Computed values

Within DFT-r2SCAN, Al3Cu3Ru4 (space group C2/m, #12) ((001) plane strained biaxially by +3%, remaining dimensions unchanged) is found to have an average nearest-neighbor distance ⟨d_NN⟩ of 2.557 Å, a distance from aluminum to the closest atom in its first coordination shell of 2.557 Å and a largest Al–ligand distance in the first coordination shell of 3.098 Å.